{"formula": "KNaCdSnS4", "sg": "I-4", "case": "(100) surface, 17.4 Å film", "xc": "HSE06 hybrid DFT", "ionization energy [eV]": 6.7}
{"formula": "Cu2GeS3", "sg": "Imm2, no. 44", "xc": "PET-OMat-S (machine-learned potential)", "volume [Å³/atom]": 19}